Ag/Cu(100), single adatom at a close-packed step by transition-state theory on r2SCAN+rVV10 (remark: this method missed its lab check on barriers) -> rate per path of hopping on the terrace (25 °C) 100000 s⁻¹, rate per path of hopping on the terrace (100 °C) 3e+06 s⁻¹, rate per path of hopping on the terrace (250 °C) 1.5e+08 s⁻¹, rate per path of hopping on the terrace (400 °C) 1.3e+09 s⁻¹